{"formula": "wurtzite AlSb", "sg": "P63mc", "case": "+4.5% shear strain between [11-20] and [0001]", "xc": "SCAN", "theoretical minimum direct energy gap [eV]": 1.194, "observed": "unstrained AlSb (zincblende, F-43m): smallest direct gap 2.3 eV (0 K, at zone centre)"}
{"formula": "orthorhombic niobium oxide phosphate", "sg": "Pnma, #62", "case": "+2% [100] uniaxial strain", "xc": "PET-OMat-S+D3(BJ) (machine-learned potential)", "total energy per atom referenced to zero strain [meV/atom]": 3.058, "σ (uniaxial, tension positive) [GPa]": 3.305}